compound  symmetry  system  method  ionization energy [eV]
ScInAl2O6  Pmc21, #26  (100) slab  r2SCAN  5.70
Sr7Nb2O12  R-3, #148  (11-20) slab  r2SCAN  3.61
Mg3Cd(O2)F6  R-3  (01-12) surface  r2SCAN+rVV10  6.92
burnt lime (CaO)  P63/mmc, #194  (11-24) slab  r2SCAN  4.06
CaLa2SiO6  Cmc21  (110) surface  r2SCAN  4.89
ZnBe2N2  P-3m1  (01-11) surface  r2SCAN  3.99
AcSBr  R-3m, #166  (0001) slab  r2SCAN  6.45
Cs2W3O8F4  C2, #5  (001) slab  r2SCAN  6.66
Bi2O2(SO4)  C2/c, #15  (10-1) slab  r2SCAN  6.13
MgAs2O6  P-31m, #162  (10-12) slab  PBEsol  7.41
InAsSe3  P21/m, #11  (001) slab  r2SCAN+rVV10  5.81
La23RuO26(O2)11  Pm  (010) surface  r2SCAN  4.01
NaAgBeSiS4  C2221, #20  (110) slab  r2SCAN  6.17
AgCu2SbSe4  I-42m, #121  (001) slab  r2SCAN  5.10
KYTe2  R-3m  (10-14) surface  r2SCAN  4.79
vanadium(II) sulfide (VS)  P63/mmc, #194  (110) slab  r2SCAN  4.88